We ran DFT-HSE06 on a (100) slab of MoPd<sub>2</sub> (Cmcm, no. 63) (8.2 Å thick film) and found that its work function is 4.97 eV.